rhombohedral GeSb2S4 (R3m) (-0.8% equibiaxial strain in (0001)) was studied in PBEsol0, where its theoretical lowest direct bandgap equals 0.616 eV.
Within rVV10, triclinic C4H12F4O2Te2Pb2 (P-1) (pressurized to 4.5 GPa) is found to have a harmonic average of the effective mass of holes over crystal directions of 1.692 m0.
trigonal CsRbMgFeH6 (P3m1) was studied in DFT-HSE06, where its theoretical bandgap energy equals 3.65 eV.
rhombohedral RuCoSi4 (R-3m) was studied in DFT-PBEsol, where its E_form equals -0.45 eV/atom.